First-principles data

crystal & space group & system & functional & mean initial-state estimate of the Si 2p3/2 binding energy [eV] & range of the initial-state estimates of Si 2p3/2 over the sites [eV] \\
\hline
Rb2SnSi3O9 & P63/m & element: Si & r2SCAN, initial state alone & 97.34 & 0.00 \\